DFT results

the aqueous cleavage of the Si-N bond of SiF3-N(SiH3)2 (a cluster model of silicon nitride) by HF with HCl (3 further explicit waters, etchant at 1 mol/L, its parts already together, associative path) was studied in ωB97M-V/SMD//B3LYP-D4 (remark: this method missed its lab check), where its electronic energy of the pre-reaction complex with respect to the separated reactants equals -30.7 kJ/mol, its electronic energy change from the separated reactants to the first transition state (forming the Si-F bond) equals -30.0 kJ/mol, its electronic energy of INT1 (adduct) relative to the isolated reactants equals -58.2 kJ/mol, its ΔE(TS2, H transfer) relative to separated reactants equals -38.8 kJ/mol, its electronic energy of the second reaction intermediate (adduct) measured from the reactants at infinite separation equals -79.2 kJ/mol and its electronic energy of the third transition state relative to the separated reactants (Si-O forms and H transfer) equals -70.7 kJ/mol.

aqueous-phase Si–N bond cleavage by H2O in the silicon nitride model cluster Si(NH₂)₂F-NHSiH₃ (2 further explicit waters, in pure water, associative path) was studied in ωB97M-V/SMD//B3LYP-D4 (remark: this method missed its lab check), where its electronic energy of the pre-reaction complex with respect to the separated reactants equals -37.5 kJ/mol, its electronic energy change from the separated reactants to the first transition state (forming the Si-O bond) equals -19.9 kJ/mol, its electronic energy of INT1 (adduct) relative to the isolated reactants equals -26.4 kJ/mol, its electronic energy of the second transition state (3 hydrogen transfers) with respect to the isolated reactants equals 10.3 kJ/mol, its electronic energy of the second reaction intermediate (adduct) measured from the reactants at infinite separation equals -99.1 kJ/mol and its TS3 electronic energy (H transfer, vs. free reactants) equals -27.2 kJ/mol.

the aqueous cleavage of the Si-N bond of SiF3-N(SiH3)2 (a cluster model of silicon nitride) by OH⁻ (3 further explicit waters, etchant at 1 mol/L, associative path) was studied in ωB97M-V/SMD//B3LYP-D4 (remark: this method missed its lab check), where its electronic energy of the pre-reaction complex with respect to the separated reactants equals -26.0 kJ/mol, its electronic energy of INT1 (adduct) relative to the isolated reactants equals -165.2 kJ/mol, its electronic energy of TS2 (Si–O bond formation) relative to separated reactants equals -122.6 kJ/mol, its electronic energy of the second reaction intermediate (adduct) measured from the reactants at infinite separation equals -131.6 kJ/mol, its electronic energy of the third transition state relative to the separated reactants (Si-N breaks and 2 H transfers) equals -71.6 kJ/mol and its electronic energy of the exit-channel complex relative to the separated-reactant asymptote equals -179.3 kJ/mol.

the aqueous cleavage of the Si-O bond of Si(CH3)-O at a corner of the cage Si4O6, whose other corners bear H (a cluster model of a low-k organosilicate) by OH⁻ (3 further explicit waters, etchant at 1 mol/L, associative path) was studied in ωB97M-V/SMD//B3LYP-D4 (remark: this method missed its lab check), where its electronic energy of the pre-reaction complex with respect to the separated reactants equals -25.8 kJ/mol, its electronic energy change from the separated reactants to the first transition state (forming the Si-O bond) equals -14.1 kJ/mol, its relative electronic energy of the adduct intermediate (separated reactants set to zero) equals -75.4 kJ/mol, its ΔE(TS2, Si–O cleavage) relative to separated reactants equals -73.6 kJ/mol and its electronic energy of the exit-channel complex relative to the separated-reactant asymptote equals -149.6 kJ/mol.

Within ωB97M-V/SMD//B3LYP-D4, Si–Ge bond cleavage in Si(GeH₃)F₂-GeH₃ (a cluster model of SiGe) by HF₂⁻ in aqueous solution (3 further explicit waters, etchant at 1 mol/L, associative path) (remark: this method missed its lab check) is found to have an electronic energy of the pre-reaction complex with respect to the separated reactants of -40.4 kJ/mol, an electronic energy change from the separated reactants to the first transition state (forming the Si-F bond) of -44.2 kJ/mol, an electronic energy of INT1 (adduct) relative to the isolated reactants of -65.2 kJ/mol, an electronic energy of the second transition state relative to the separated reactants (Si-F forms and H transfer) of -34.1 kJ/mol, an electronic energy of the second reaction intermediate (adduct) measured from the reactants at infinite separation of -59.2 kJ/mol and an electronic energy of TS3 (Si-Ge bond cleavage) relative to the separated reactants of -38.1 kJ/mol.

Within ωB97M-V/SMD//B3LYP-D4, the aqueous cleavage of the Zn-O bond of Zn(OH)(H2O)2-OSn(OH)3 (a cluster model of an oxide of In, Ga, Zn or Sn, such as IGZO or ITO) by F⁻ (3 further explicit waters, etchant at 1 mol/L, a path on which the metal first binds the new group) (remark: this method missed its lab check; includes the metal's uptake of water; the metal may hold too few waters; forms with a further bridge, which can be much lower, were left out) is found to have an electronic energy of the pre-reaction complex with respect to the separated reactants of -146.0 kJ/mol, an electronic energy change from the separated reactants to the first transition state (forming the Zn-F bond) of -128.8 kJ/mol, an electronic energy, with respect to the isolated reactants, of the intermediate with the bond unbroken and a new group other than H2O bound to the metal centre of -178.7 kJ/mol, a ΔE(TS2, Zn–O cleavage) relative to separated reactants of -142.5 kJ/mol and an electronic energy of the exit-channel complex relative to the separated-reactant asymptote of -152.8 kJ/mol.

the aqueous cleavage of the Hf-O bond of Hf(OH)3-OAl(OH)2(H2O) (a cluster model of doped or mixed HfO2) by OH⁻ (3 further explicit waters, etchant at 1 mol/L, hydrolysis) was studied in ωB97M-V/SMD//B3LYP-D4 (remark: this method missed its lab check; includes the metal's uptake of water; the metal may hold too few waters; forms with a further bridge, which can be much lower, were left out), where its electronic energy of the pre-reaction complex with respect to the separated reactants equals -198.9 kJ/mol, its ZPE-uncorrected electronic energy of the Hf–O scission saddle point relative to the separated-reactant limit equals -152.7 kJ/mol and its electronic energy of the exit-channel complex relative to the separated-reactant asymptote equals -181.2 kJ/mol.

the hydrolytic scission of the Si–O linkage of Si(NHSiH₃)₂(OH)-OSiH₃, a molecular model of silicon oxynitride, facilitated by H₃PO₄ in aqueous medium (3 further explicit waters, etchant at 1 mol/L, associative path) was studied in ωB97M-V/SMD//B3LYP-D4 (remark: this method missed its lab check), where its electronic energy of the pre-reaction complex with respect to the separated reactants equals -29.7 kJ/mol, its electronic energy change from the separated reactants to the first transition state (forming the Si-O bond) equals -12.1 kJ/mol, its electronic energy of INT1 (adduct) relative to the isolated reactants equals -45.9 kJ/mol, its ΔE(TS2, H transfer) relative to separated reactants equals -41.2 kJ/mol, its electronic energy of the second reaction intermediate (adduct) measured from the reactants at infinite separation equals -47.2 kJ/mol and its TS3 electronic energy (H transfer, vs. free reactants) equals -14.4 kJ/mol.

the aqueous cleavage of the Si-O bond of Si(OH)2-O in the ring Si(OH)2O(SiH2O)2 (a cluster model of strained SiO2) by HF with H3O⁺ (3 further explicit waters, etchant at 1 mol/L, its parts already together, associative path) was studied in ωB97M-V/SMD//B3LYP-D4 (remark: this method missed its lab check), where its electronic energy of the pre-reaction complex with respect to the separated reactants equals -36.7 kJ/mol, its TS1 electronic energy relative to infinitely separated reactants (Si-F bond forming, H transferring) equals -14.8 kJ/mol, its electronic energy of INT1 (adduct) relative to the isolated reactants equals -28.3 kJ/mol, its ΔE(TS2, H transfer) relative to separated reactants equals -26.9 kJ/mol, its electronic energy of the second reaction intermediate (adduct) measured from the reactants at infinite separation equals -36.4 kJ/mol and its electronic energy of TS3 (Si-O bond cleavage) relative to the separated reactants equals -36.0 kJ/mol.

Within ωB97M-V/SMD//B3LYP-D4, aqueous Ta-O scission with the HF/H₃O⁺ pair as the etchant (TaO(OH)₂-OTaO(OH)₂ cluster for Ta₂O₅) (3 further explicit waters, etchant at 1 mol/L, its parts already together, a path on which the metal first binds the new group) (remark: this method missed its lab check; includes the metal's uptake of water; the metal may hold too few waters; forms with a further bridge, which can be much lower, were left out) is found to have an electronic energy of the pre-reaction complex with respect to the separated reactants of -174.8 kJ/mol, an electronic energy change from the separated reactants to the first transition state (forming the Ta-F bond) of -163.5 kJ/mol, an electronic energy of the first intermediate (bond intact, new non-water ligand on the metal) relative to the separated reactants of -239.4 kJ/mol, an electronic energy of the second transition state (2 hydrogen transfers) with respect to the isolated reactants of -178.0 kJ/mol, an E_el(INT2) − E_el(separated reactants) with the bond intact and a new non-H2O ligand on the metal of -209.7 kJ/mol and an electronic energy of TS3 (Ta-O bond cleavage) relative to the separated reactants of -169.0 kJ/mol.

the aqueous cleavage of the In-O bond of In(OH)2(H2O)-OSn(OH)3 (a cluster model of an oxide of In, Ga, Zn or Sn, such as IGZO or ITO) by H3PO4 (3 further explicit waters, etchant at 1 mol/L, a path on which the metal first binds the new group) was studied in ωB97M-V/SMD//B3LYP-D4 (remark: this method missed its lab check; includes the metal's uptake of water; the metal may hold too few waters; forms with a further bridge, which can be much lower, were left out), where its electronic energy of the pre-reaction complex with respect to the separated reactants equals -173.8 kJ/mol, its electronic energy change from the separated reactants to the first transition state (forming the In-O bond) equals -177.2 kJ/mol, its electronic energy, with respect to the isolated reactants, of the intermediate with the bond unbroken and a new group other than H2O bound to the metal centre equals -226.3 kJ/mol, its ΔE(TS2, In–O cleavage) relative to separated reactants equals -186.5 kJ/mol and its electronic energy of the exit-channel complex relative to the separated-reactant asymptote equals -189.4 kJ/mol.

Al–Sb bond cleavage in Al(OH)₂(H₂O)-SbH₂ (a cluster model of AlSb) by H₃PO₄ in aqueous solution (3 further explicit waters, etchant at 1 mol/L, a path on which the metal first binds the new group) was studied in ωB97M-V/SMD//B3LYP-D4 (remark: this method missed its lab check; includes the metal's uptake of water; the metal may hold too few waters), where its electronic energy of the pre-reaction complex with respect to the separated reactants equals -84.3 kJ/mol, its electronic energy change from the separated reactants to the first transition state (forming the Al-O bond) equals -58.6 kJ/mol, its electronic energy of the first intermediate (bond intact, new non-water ligand on the metal) relative to the separated reactants equals -126.0 kJ/mol, its ΔE(TS2, Al–Sb cleavage) relative to separated reactants equals -84.1 kJ/mol, its electronic energy of the second intermediate relative to the separated reactants (with the bond broken and a new group other than water on the metal) equals -88.6 kJ/mol and its TS3 electronic energy (H transfer, vs. free reactants) equals -73.9 kJ/mol.